Computed values

DD-PBE0 on HSE06 geometries gives a vacant Si site in low quartz (SiO2) (charge -3, spin 1/2, about C1 symmetry) (remark: HSE06, which gave the structure, may spread the hole too far) a total oxygen spin population of 0.99 electrons and a total silicon spin population of 0.01 electrons.
DD-PBE0 on HSE06 geometries predicts that substitutional P on the O site in B4 ZnO (charge 0, spin 1/2, about C1 symmetry) has a total oxygen spin population of 0.26 electrons, a total phosphorus spin population of 0.54 electrons and a total zinc spin population of 0.20 electrons.
DD-PBE0 on HSE06 geometries gives a titanium–oxygen divacancy in rutile TiO2 (charge -1, spin 1/2, about C1 symmetry) (remark: this charge is never the stable one) a total oxygen spin population of 1.07 electrons and a total titanium spin population of -0.07 electrons.
DD-PBE0 on HSE06 geometries gives interstitial Zr in monoclinic ZrO2 in P21/c (charge +1, spin 1/2, about C1 symmetry) a total oxygen spin population of 0.25 electrons and a total zirconium spin population of 0.75 electrons.